Task: estimate the optB86b-vdW on r2SCAN geometries result for Ir diffusing by the vacancy mechanism in niobium trialuminide in I4/mmm, no. 139 (occupying the Al lattice site, associated with a missing Al atom) (remark: not checked against measurements; activation energies built on it missed their lab check).
Answer: in-plane migration barrier, (001) plane 1.71 eV, upper-bound activation energy for migration in three dimensions 1.85 eV and peak energy of the highest impurity–vacancy exchange step, measured from the most strongly bound impurity–vacancy pair 1.71 eV

Q: What does LAK on r2SCAN geometries give for an O atom (bonded to 2 Ga and 2 Zn; 3.97 Å from the defect) at an O vacancy holding two H (charge 0; as two H on metals; the missing O was bonded to 1 In, 1 Ga and 1 Zn; nearest metals Zn at 1.8 Å, Ga at 2.1 Å, In at 2.6 Å, Ga at 3.1 Å and Ga at 3.2 Å) in amorphous InGaZnO_x (In/Ga/Zn molar ratio 1/2/1) (remark: such values missed their lab check; a learned potential made the glass)?
A: The electric quadrupole coupling constant C_Q of the O-17 nucleus is 3.71 MHz.

Task: estimate the RPBE//rev-vdW-DF2 result for the reaction CH3OH* → CH3O* + H* on Ru(0001) precovered with 3.1 Me-amd per nm² (1.59 nm² cell, Me-amd: N,N'-dimethylacetamidinate) (remark: the reactant is unbound in this method, so this means little).
Answer: forward activation barrier from the adsorbed reactant 1.73 eV

Task: estimate the r2SCAN+rVV10 result for the reaction H2O(g) → O(surface) + H2(g) on Ta(110) slab, initially bare, with O surface coverage of 4.3 atoms per square nanometre (periodic surface cell, 0.92 nm² in area) (remark: this method missed its lab check).
Answer: average reaction energy from zero to this coverage -2.92 eV

Q: What does HISS give for W on Ga's site with added H near the interface of amorphous SiO2 on β-Ga2O3(-201) (2.6 Å on the β-Ga2O3 side of interface 1) (remark: one site in one model; shallow levels aren't counted; includes a wider rearrangement of the stack; its depth differs with its charge)?
A: The stable charge with the Fermi level at the VBM of β-Ga2O3 is 4 e and the stable charge with the Fermi level at the CBM of β-Ga2O3 is 0.00 e.

Q: What does harmonic transition-state theory on optB88-vdW//rev-vdW-DF2 give for NH3* → NH2* + H* on Mo(321) already carrying 9.0 × 10¹⁴ CO/cm² (slab area 1.11 × 10⁻¹⁴ cm² per cell) (remark: the same calculation in rev-vdW-DF2 missed its lab check on clean surfaces' barriers; the layer has a lower arrangement that the search missed; the search may have missed a lower arrangement of the layer)?
A: The log10 of the forward rate constant in s⁻¹ at 200 °C is 0.8, the log10 of the forward rate constant in s⁻¹ at 300 °C is 2.8 and the log10 of the forward rate constant in s⁻¹ at 400 °C is 4.3.

Q: What does r2SCAN+rVV10 give for the etch step *Hf + *OH + HCl(g) → *Hf-Cl + H2O(g) (HCl turning OH into H2O) on amorphous HfO2 with 6.7 OH per nm² (1.19 nm² cell) (remark: one patch of a glass that a learned potential made; the saddle covers only a later part of the step)?
A: The TS Bader partial charge on the reacting O atom is -1.28 e, the TS Bader partial charge on the reacting Cl atom is -0.73 e and the TS Bader partial charge on the reacting H atom is 0.60 e.

Task: estimate the HSE06 ΔSCF on r2SCAN+rVV10 geometries result for an F atom (in FN; bonded to N) of reacted NF3 (split into FN (on Ge and Si), F (on Si) and F (on Ge)) on clean, dimerized Si0.5Ge0.5(100) with p(2x2) dimer buckling (at a coverage of 0.82/nm²) (remark: one random arrangement of the alloy; other products may be lower; less sure, as electrons probably drifted into a level that the hole pulls down).
Answer: binding energy E_b of the fluorine 1s level with respect to the vacuum level of the surface without adsorbates (calibrated to one measured line) 689.50 eV